Calculated properties

compound  symmetry  case  theory  remark  result
Lu5Tl3  P63/mcm  -  BEEF-vdW  -  density of states N(E) averaged over approximately EF ± 0.4 eV 0.998 states/eV per atom
W₂MoVTe₈  P3m1, No. 156  neutral vanadium-on-W antisite (site 1 of 2), 36-atom cell, from the pure elements  PET-OMat-S (machine-learned potential)  doubtful: it includes the strain energy of another functional's geometry  defect formation energy -0.74 eV
CaAuAl₄Ge₂  R-3m, No. 166  neutral Ge_Au, 32-atom cell  r²SCAN+SOC  -  density of states N(E) averaged over approximately EF ± 0.4 eV 0.128 states/eV per atom
AuTlBr4  C2/m  -  r²SCAN+rVV10  doubtful  hole effective mass mh* harmonically averaged over directions 1.210 mₑ
Sr₂CaZn₉  C2/m, No. 12  (100) facet, 13.5 Å film  DFT-r2SCAN  -  mean distance to the closest neighbouring atom 2.732 Å; film thickness measured between the outermost atomic centers 12.45 Å; shortest interatomic distance d_min 2.473 Å
Co₃Cu₄  R3m, No. 160  Au_Cu (site 3 of 4), 25% Au  DFT-PBEsol  -  cell length a 2.582 Å; c-axis length 43.79 Å; ⟨d⟩ from the doped site to its 12 NNs 2.675 Å; per-atom volume change ΔV/V0 10.26 %
InSb-IV  Cmcm  (110) surface, 13.0 Å film  r²SCAN+rVV10  doubtful: it includes the strain energy of another functional's geometry  surface energy γ 0.76 J m⁻²
Nb₂In₅  -  (100)-oriented film, about 10 Å thick  mBEEF  -  density of states N(E) averaged over approximately EF ± 0.2 eV 0.815 states/eV per atom